Calculations on CaTl2Br4(1 0 0) (C2/m) (12.2 Å film) with HSE06 yield a γ_surf of 0.06 J/m2.
With PET-MAD-S 1.6 (machine-learned potential), we obtain for the (100) surface of Hg2ZnTe3 (I-4m2) (6.7 Å film) a γ_surf of 0.26 J/m2.